| compound | case | functional | remark | result |
|---|---|---|---|---|
| a-MoO₃ with 4.1 OH/nm² (Mo native oxide model) | MoO2Cl2 adsorbed on a full inhibitor layer of butanethiol (bound by BuSH + OH* → C4H9S* + H2O; 4.1 per nm²), 1.46 nm² supercell, gas pressure 10 Pa | transition-state theory on HSE06-D3(BJ)//r2SCAN+rVV10 | not checked against measurements; one patch of a glass that a learned potential made; with estimated vibrations | log10 of the equilibrium fractional coverage by the intact molecule at 400 °C, ignoring reactions -7.9 |
| gas-phase dissociative ionization e⁻ + InMe3(SMe2) → InMe3⁺ + Me2S + 2 e⁻ | - | PBE0-D3(BJ)//ωB97X-D3(BJ) | not checked against measurements | thermochemical onset at 0 K 8.47 eV |